[DFT (PBEsol)] Y4CdAuZn2 (space group Pmm2, orthorhombic), +1.5% (100) biaxial strain: volume = 23.0 Å³ per atom
[DFT (PBEsol)] Sc2GaZn (space group Fm-3m, cubic): volume = 18.0 Å³ per atom
[DFT (r2SCAN)] FeCoPd4Ni10 (space group C2/m), -1% uniaxial strain along [010]: volume = 11.9 Å³ per atom
[DFT (PBEsol)] Ti8Fe6IrPt (space group I4/mmm, tetragonal): volume = 13.0 Å³ per atom